DFT results

RuAl (CsCl structure) Σ3 (112)[1-10] STGB containing Mg substituted for Al (with 1.15 solute atoms per square nanometre) was studied in PBEsol (remark: not checked against measurements), where its most-stable-site segregation energy, bulk RuAl same-site reference, negative when bound equals -0.31 eV.